Crystal & Space group & Theory & Result \\
\hline
AgGaAl & I4mm & r²SCAN & electron occupation of the 4d subshell per silver atom 9.8; centre of gravity of the occupied Ag 4d states with respect to the Fermi energy -5.61 eV; electron occupation of the 4s subshell per gallium atom 1.3; centre of gravity of the occupied Ga 4s states with respect to the Fermi energy -5.72 eV; electron occupation of the 4p subshell per gallium atom 2.1; centre of gravity of the occupied Ga 4p states with respect to the Fermi energy -4.25 eV \\
C36 NbZn$_2$ & - & r²SCAN & electron occupation of the 4d subshell per niobium atom 4.8; centre of gravity of the occupied Nb 4d states with respect to the Fermi energy -1.39 eV; electron occupation of the 3d subshell per zinc atom 9.9; centre of gravity of the occupied Zn 3d states with respect to the Fermi energy -7.32 eV \\
ZrNi4Ga & F-43m & r²SCAN & electron occupation of the 4d subshell per zirconium atom 3.2; centre of gravity of the occupied Zr 4d states with respect to the Fermi energy -3.15 eV; electron occupation of the 3d subshell per nickel atom 8.8; centre of gravity of the occupied Ni 3d states with respect to the Fermi energy -2.26 eV; electron occupation of the 4s subshell per gallium atom 1.3; centre of gravity of the occupied Ga 4s states with respect to the Fermi energy -7.51 eV \\
Zr2Ni6Cu & C2/m & r²SCAN & electron occupation of the 4d subshell per zirconium atom 3.2; centre of gravity of the occupied Zr 4d states with respect to the Fermi energy -2.69 eV; electron occupation of the 3d subshell per nickel atom 8.9; centre of gravity of the occupied Ni 3d states with respect to the Fermi energy -1.92 eV; electron occupation of the 3d subshell per copper atom 9.7; centre of gravity of the occupied Cu 3d states with respect to the Fermi energy -3.62 eV \\
CaLaNiPd & Amm2 & r²SCAN & electron occupation of the 5d subshell per lanthanum atom 2.3; centre of gravity of the occupied La 5d states with respect to the Fermi energy -2.09 eV; electron occupation of the 4f subshell per lanthanum atom 0.2; centre of gravity of the occupied La 4f states with respect to the Fermi energy -1.66 eV; electron occupation of the 3d subshell per nickel atom 8.9; centre of gravity of the occupied Ni 3d states with respect to the Fermi energy -1.54 eV \\
La$_2$Pd$_6$As & C2/m & r²SCAN & electron occupation of the 5d subshell per lanthanum atom 2.0; centre of gravity of the occupied La 5d states with respect to the Fermi energy -2.91 eV; electron occupation of the 4f subshell per lanthanum atom 0.2; centre of gravity of the occupied La 4f states with respect to the Fermi energy -2.39 eV; electron occupation of the 4d subshell per palladium atom 9.2; centre of gravity of the occupied Pd 4d states with respect to the Fermi energy -3.03 eV \\
Y$_2$PdAg$_6$ & C2/m & r²SCAN & electron occupation of the 4d subshell per yttrium atom 2.2; centre of gravity of the occupied Y 4d states with respect to the Fermi energy -2.57 eV; electron occupation of the 4d subshell per palladium atom 9.4; centre of gravity of the occupied Pd 4d states with respect to the Fermi energy -3.41 eV; electron occupation of the 4d subshell per silver atom 9.8; centre of gravity of the occupied Ag 4d states with respect to the Fermi energy -5.06 eV \\
Ba2CdUS6 & C2/m & r²SCAN+rVV10 & electron occupation of the 5p subshell per barium atom 6.0; DOS-weighted average of E − E$_{VBM}$ over occupied Ba 5p states -12.20 eV; electron occupation of the 4d subshell per cadmium atom 10; DOS-weighted average of E − E$_{VBM}$ over occupied Cd 4d states -7.77 eV; electron occupation of the 6d subshell per uranium atom 3.0; electron occupation of the 5f subshell per uranium atom 2.8 \\
K$_2$CoI$_4$ & P2$_1$/m & r²SCAN+U+rVV10 & electron occupation of the 3p subshell per potassium atom 6.0; DOS-weighted average of E − E$_{VBM}$ over occupied K 3p states -12.86 eV; electron occupation of the 3d subshell per cobalt atom 7.4; DOS-weighted average of E − E$_{VBM}$ over occupied Co 3d states -3.54 eV; electron occupation of the 5p subshell per iodine atom 5.6; DOS-weighted average of E − E$_{VBM}$ over occupied I 5p states -1.21 eV \\
SrZrGeO5 & C2/c & r²SCAN & electron occupation of the 2p subshell per oxygen atom 5.1; DOS-weighted average of E − E$_{VBM}$ over occupied O 2p states -1.88 eV \\
Ba$_8$P$_3$NI$_4$ & R$\bar{3}$m & r²SCAN+rVV10 & electron occupation of the 5p subshell per barium atom 6.0; DOS-weighted average of E − E$_{VBM}$ over occupied Ba 5p states -12.83 eV; electron occupation of the 3p subshell per phosphorus atom 4.9; DOS-weighted average of E − E$_{VBM}$ over occupied P 3p states -0.49 eV; electron occupation of the 2p subshell per nitrogen atom 4.8; DOS-weighted average of E − E$_{VBM}$ over occupied N 2p states -0.21 eV \\
Mg$_5$RhAu$_4$ & P4/mmm & r²SCAN & electron occupation of the 4d subshell per rhodium atom 8.9; centre of gravity of the occupied Rh 4d states with respect to the Fermi energy -2.04 eV; electron occupation of the 5d subshell per gold atom 9.8; centre of gravity of the occupied Au 5d states with respect to the Fermi energy -5.10 eV \\
HfMnCu$_4$ & F$\bar{4}$3m & r²SCAN & electron occupation of the 5d subshell per hafnium atom 3.4; centre of gravity of the occupied Hf 5d states with respect to the Fermi energy -2.67 eV; electron occupation of the 3d subshell per manganese atom 5.4; centre of gravity of the occupied Mn 3d states with respect to the Fermi energy -3.49 eV; electron occupation of the 3d subshell per copper atom 9.7; centre of gravity of the occupied Cu 3d states with respect to the Fermi energy -3.38 eV \\
TaNbPt$_2$Ga$_2$ & Pm & r²SCAN & electron occupation of the 4s subshell per gallium atom 1.2; DOS-weighted average of E − E$_{VBM}$ over occupied Ga 4s states -6.54 eV; electron occupation of the 4p subshell per gallium atom 2.5; DOS-weighted average of E − E$_{VBM}$ over occupied Ga 4p states -2.61 eV \\
LaRu$_2$SbN & Cmcm & r²SCAN & electron occupation of the 5s subshell per antimony atom 1.4; centre of gravity of the occupied Sb 5s states with respect to the Fermi energy -10.64 eV; electron occupation of the 5p subshell per antimony atom 3.2; centre of gravity of the occupied Sb 5p states with respect to the Fermi energy -4.31 eV; electron occupation of the 2p subshell per nitrogen atom 3.8; centre of gravity of the occupied N 2p states with respect to the Fermi energy -5.82 eV \\
Cr$_3$Ru & P4/mmm & r²SCAN & electron occupation of the 3d subshell per chromium atom 5.0; centre of gravity of the occupied Cr 3d states with respect to the Fermi energy -2.75 eV; electron occupation of the 4d subshell per ruthenium atom 7.3; centre of gravity of the occupied Ru 4d states with respect to the Fermi energy -3.19 eV \\
Ba$_2$SrGe$_2$ & Immm & r²SCAN & electron occupation of the 5p subshell per barium atom 6.0; centre of gravity of the occupied Ba 5p states with respect to the Fermi energy -13.88 eV; electron occupation of the 4s subshell per germanium atom 1.7; centre of gravity of the occupied Ge 4s states with respect to the Fermi energy -7.46 eV; electron occupation of the 4p subshell per germanium atom 3.9; centre of gravity of the occupied Ge 4p states with respect to the Fermi energy -1.25 eV \\
CsGaH4 & Pnma & r²SCAN & electron occupation of the 5p subshell per cesium atom 6.0; DOS-weighted average of E − E$_{VBM}$ over occupied Cs 5p states -6.29 eV; electron occupation of the 4s subshell per gallium atom 0.9; DOS-weighted average of E − E$_{VBM}$ over occupied Ga 4s states -4.91 eV; electron occupation of the 4p subshell per gallium atom 2.1; DOS-weighted average of E − E$_{VBM}$ over occupied Ga 4p states -0.48 eV \\
ReGa$_3$ & P4$_2$/mnm & r²SCAN & electron occupation of the 5d subshell per rhenium atom 6.2; centre of gravity of the occupied Re 5d states with respect to the Fermi energy -2.89 eV; electron occupation of the 4s subshell per gallium atom 1.1; centre of gravity of the occupied Ga 4s states with respect to the Fermi energy -6.30 eV; electron occupation of the 4p subshell per gallium atom 1.9; centre of gravity of the occupied Ga 4p states with respect to the Fermi energy -3.73 eV \\
La3CoGa3Ge2 & P-62m & r²SCAN & electron occupation of the 4p subshell per germanium atom 2.8; centre of gravity of the occupied Ge 4p states with respect to the Fermi energy -2.05 eV \\
ZnMn2(PO4)2 & C2/c & r²SCAN+U & electron occupation of the 2p subshell per oxygen atom 5.1; DOS-weighted average of E − E$_{VBM}$ over occupied O 2p states -4.21 eV \\
Na$_2$H$_4$TeO$_6$ (sodium tellurate dihydrate) & C2/c & r²SCAN+rVV10 & electron occupation of the 1s subshell per hydrogen atom 0.3; DOS-weighted average of E − E$_{VBM}$ over occupied H 1s states -5.76 eV; electron occupation of the 5s subshell per tellurium atom 0.7; DOS-weighted average of E − E$_{VBM}$ over occupied Te 5s states -9.50 eV; electron occupation of the 5p subshell per tellurium atom 1.4; DOS-weighted average of E − E$_{VBM}$ over occupied Te 5p states -5.15 eV \\
C$_{36}$H$_{30}$Ge$_2$O$_2$ & P$\bar{1}$ & r²SCAN+rVV10 & electron occupation of the 2p subshell per carbon atom 2.9; DOS-weighted average of E − E$_{VBM}$ over occupied C 2p states -4.35 eV; electron occupation of the 2p subshell per oxygen atom 4.4; DOS-weighted average of E − E$_{VBM}$ over occupied O 2p states -3.28 eV \\
NbZnGa$_2$ & I$\bar{4}$m2 & r²SCAN & electron occupation of the 4p subshell per gallium atom 2.3; centre of gravity of the occupied Ga 4p states with respect to the Fermi energy -3.39 eV \\